Calculated properties

r²SCAN+rVV10 run on N2O/monoclinic HfO2(-111) adsorption system, bare surface, adsorbed as the whole molecule, 0.76 per square nanometre finished: d_min(O_ads-Hf_surf) = 2.49 Å, maximum change in N–O bond length upon adsorption = 0.013 Å, maximum adsorption-induced N–N bond length change = -0.009 Å